Calculated properties

InB3P2Sb2 (space group P3m1) by GGA-PBEsol => density of states within about 0.2 eV of the Fermi level 0.149 states/eV per atom, shear modulus (Hill average) 56.34 GPa, Young's modulus (Hill average) 141.4 GPa, elastic constant C11 159.1 GPa, elastic constant C12 70.15 GPa, elastic constant C13 39.93 GPa
SrPt2ZnGa (space group I-4m2) by optPBE-vdW => density of states within about 0.2 eV of the Fermi level 0.437 states/eV per atom
Sc2CoIn (space group #123), (100)-plane biaxial strain: -1.5% by GGA-PBEsol => density of states within about 0.2 eV of the Fermi level 0.533 states/eV per atom, mean Fermi velocity 4.090 10⁵ m/s, spin polarisation near the Fermi level 2.97 %, largest spin moment on one atom 0.765 μB
CuGaSe2 (space group P3m1), on the lattice of CuInSe2 by HLE17 => density of states within about 0.2 eV of the Fermi level 0.182 states/eV per atom
W2Co3Al (space group #65), (001)-plane biaxial strain: -1.2% by GGA-PBEsol => density of states within about 0.2 eV of the Fermi level 0.787 states/eV per atom, energy relative to the unstrained cell 5.110 meV/atom, mean in-plane stress, positive in tension -5.431 GPa
BaMgAg2 (space group #166) by HSE12s => density of states within about 0.2 eV of the Fermi level 0.499 states/eV per atom, mean Fermi velocity 6.759 10⁵ m/s
Ti3Au (space group Cmcm), on the lattice of Ti3Rh by r²SCAN+SOC => density of states within about 0.2 eV of the Fermi level 1.011 states/eV per atom
NbMo2SiC4 (space group #156) by r2SCAN meta-GGA => density of states within about 0.2 eV of the Fermi level 0.121 states/eV per atom
HgSnS2 (space group #166) by DFT-LDA => density of states within about 0.2 eV of the Fermi level 0.201 states/eV per atom
hcp Ag (space group #194), (11-20)-plane biaxial strain: -2% by v2-sregTM => density of states within about 0.2 eV of the Fermi level 0.280 states/eV per atom, mean Fermi velocity 13.39 10⁵ m/s
LaCu2Sn3 (space group #191) by r2SCAN meta-GGA (remark: doubtful) => density of states within about 0.2 eV of the Fermi level 0.416 states/eV per atom
Nb2N (space group #194), lattice fixed to that of Mo2N by GGA-PBEsol => density of states within about 0.2 eV of the Fermi level 0.459 states/eV per atom, Drude plasma energy (mean over directions) 4.802 eV, Drude plasma energy (in the basal plane) 5.391 eV, Drude plasma energy (along c) 3.326 eV, resistivity times mean free path, ρλ (mean over directions) 11.00 10⁻¹⁶ Ω m², resistivity times mean free path, ρλ (in the basal plane) 8.650 10⁻¹⁶ Ω m²
alpha-Sn, (111)-plane biaxial strain: +2% by DFT-LDA => density of states within about 0.2 eV of the Fermi level 0.107 states/eV per atom
MgTl2Te4 (space group R-3m) by rVV10 => density of states within about 0.2 eV of the Fermi level 0.242 states/eV per atom, shear modulus (Hill average) 9.12 GPa, Young's modulus (Hill average) 24.57 GPa, elastic constant C11 40.14 GPa, elastic constant C12 23.34 GPa, elastic constant C13 15.35 GPa
TaNb5In2 (space group I4/mmm) by LDA (VWN) => density of states within about 0.2 eV of the Fermi level 0.616 states/eV per atom
PbRe2O6 (space group #162) by SOGGA => density of states within about 0.2 eV of the Fermi level 0.522 states/eV per atom, spin polarisation near the Fermi level -45.86 %, largest spin moment on one atom 0.743 μB